Computed values

1. CoGa2Se4 in I-42m, +1.5% biaxial strain in the (001) plane: hybrid DFT (HSE06) net magnetic moment μ 0.0 μB/atom
2. Mn2CoZn in No. 99: rev-vdW-DF2 net magnetic moment μ 1.6 μB/atom
3. manganese telluride (MnTe) in No. 36: r²SCANh net magnetic moment μ 0.0 μB/atom
4. RbCrS2 in R3m, +2% biaxial strain in the (10-10) plane: DFT (r2SCAN) net magnetic moment μ 0.8 μB/atom